Ca3Hf2TaN6 (space group C2/m) by r²SCAN → calculated band gap with spin-orbit coupling 0.00 eV
In$_2$Au$_3$Pt (space group C2/m) by r²SCAN → unscreened plasma energy of free electrons 5.81 eV, least unscreened plasma energy over polarisations 5.43 eV, lowest plasmon 10.99 eV, plasmonic quality −ε1/ε2 at 633 nm 1.3, sunlight absorbed by an opaque piece 24 %, daylight through a 10 nm film 30 %
In$_3$RhSc$_6$ (space group P2$_1$/m) by r²SCAN → magnetic moment 0.00 μB per atom
Au$_6$Pd$_2$Mn$_3$ (space group C2/m) by r²SCAN → field gradient Vzz (Pd) 5.88 ×10²¹ V/m², field gradient's asymmetry (Pd) 0.07, quadrupole coupling size (Pd) 93.9 MHz, highest NQR line (Pd) 28.1 MHz
MoTaSr$_2$O$_6$ (space group Fm$\bar{3}$m) by HSE06 → calculated band gap 1.36 eV
KSbP$_2$Se$_6$ (space group P2$_1$) by r²SCAN+rVV10 → electrons per atom (filled shells, K 3p) 6.0, band centre from the valence band top (filled shells, K 3p) -12.91 eV, electrons per atom (filled shells, Sb 5s) 1.9, band centre from the valence band top (filled shells, Sb 5s) -8.06 eV, electrons per atom (filled shells, Sb 5p) 2.4, electrons per atom (filled shells, P 3p) 3.0
Mn$_{12}$Sr$_2$P$_7$ (space group P$\bar{6}$) by r²SCAN → formation energy -0.64 eV per atom
Al$_4$PtPd$_3$La$_2$ (space group P$\bar{4}$m2) by r²SCAN → interband ε2 (0.5 eV) 95, interband ε2 (0.75 eV) 52, interband ε2 (1 eV) 32, interband ε2 (1.25 eV) 24, interband ε2 (1.5 eV) 17, interband ε2 (2 eV) 13
Cs4SnGe3Cl12 (space group Im-3m) by HSE06 → calculated band gap 1.18 eV
K$_2$SnO$_3$ (potassium metastannate) (space group Pnma) by r²SCAN shifted to the HSE06 gap → refractive index at long wavelengths 1.71, electronic permittivity 2.94, refractive index at 589 nm 1.75, birefringence at long wavelengths 0.034, birefringence at 589 nm 0.039, Abbe number 31
ZnRh$_3$Ca$_2$As$_4$ (space group P$\bar{4}$m2) by r²SCAN → interband ε2 (3 eV) 6.9, interband ε2 (5 eV) 8.0
CoCuLa$_2$O$_6$ (space group P2$_1$/c) by r²SCAN+U → density 7.06 g/cm³
4H-SiC (space group P63mc) by r²SCAN → gap slope with pressure 2.0 meV/GPa, calculated gap slope with log volume -0.46 eV, calculated least direct gap slope with log volume -0.71 eV, hydrostatic bulk modulus 228 GPa; vs measured: bulk modulus 220 GPa (4H, 300 K); SiC (4H, P63mc): pressure slope of the gap 2.7 meV/GPa (7 K, indirect, N-doped, up to 5 GPa)
In$_2$AuCa$_3$ (space group P4/mmm) by r²SCAN → width of hyperbolic range 0.00 eV, mean interband ε2 from 800 to 2500 nm 21
RbFr$_3$Te$_2$O$_8$ (space group P$\bar{3}$m1) by r²SCAN → nearest neighbours (Te–O) 1.81 Å, nearest neighbours (Rb–O) 2.83 Å, nearest neighbours (Fr–O) 2.91 Å
CdCuLi$_2$F$_6$ (space group C2/c) by r²SCAN+U → formation energy -2.53 eV per atom